Q: What does HSE06 give for O interstitial near the m-ZrO2(001)/a-SiO2 interface (z = 4.1 Å into a-SiO2 (z = 0 at interface 1), nearest bonded atoms 2 Si at q = 0 and 2 Si at q = -2) (remark: one site in one model; includes a wider rearrangement of the stack; the defect moves or rebonds away from this site; not converged with the cell's size; its depth differs with its charge; this method missed its lab check)?
A: The E_t − E_V (0/-2, m-ZrO2) is 2.78 eV, the thermodynamic transition level (0/-2) below the monoclinic ZrO2 CBM is 2.43 eV, the (0/-2) charge transition level above the a-SiO2 VBM is 3.33 eV and the trap depth below the conduction band of amorphous SiO2, 0/-2 transition is 4.14 eV.